First-principles data

r2SCAN meta-GGA gives SrPd6Al4 (space group No. 187) a plasma frequency of 3.86 eV, a rms Fermi velocity of 4.97 ×10⁵ m/s, a resistivity times mean free path of 18.7 ×10⁻¹⁶ Ω m², a lowest plasma frequency of 3.83 eV, a highest plasma frequency of 3.92 eV and a resistivity times mean free path along best axis of 15.9 ×10⁻¹⁶ Ω m².